First-principles data

NiPt2B3 in C2/m / r2SCAN / average nearest-neighbor distance around Pt (CN = 4): 2.134 Å / average nearest-neighbor distance around Ni (CN = 4): 2.014 Å